Computed values

Formula, Case, Functional, Remark, Unrelaxed removal energy of neutral Cl (all atoms fixed) [eV]
HCl-modified Si(100) (3.4 HCl nm⁻² added to the bare p(2×2) buckled-dimer surface), "recoil ejection of Cl from the surface, kick along the outward normal to the Cl atom, which has 1 Cl-Si bond to the surface and is outermost, 1.18 nm² cell at 0 K", RPBE on r2SCAN geometries, the same calculation in r2SCAN missed its lab check on differences between elements' cohesive energies, 3.87